{"compound": "ordered Cs0.5K1.5S", "space_group": "Ibam", "method": "DFT-r2SCAN", "remark": "doubtful", "directionally averaged hole effective mass (harmonic mean) [m_0]": 4.220}
{"compound": "TaCoNi2O6", "space_group": "R3", "method": "PET-OMat-S (machine-learned potential)", "softest optical mode frequency at q = 0 (negative if unstable) [1/cm]": 138.1}